How well do first-principles methods describe orthorhombic Mn2B (Fddd)?

### Density
| source | value | notes |
|---|---|---|
| r2SCAN meta-GGA | 7.29 g/cm³ | calculated |
| DFT (PBE) | 7.54 g/cm³ | calculated |
| measured | 7.19 g/cm³ | orthorhombic, FeCrB type, single crystal, X-ray diffraction |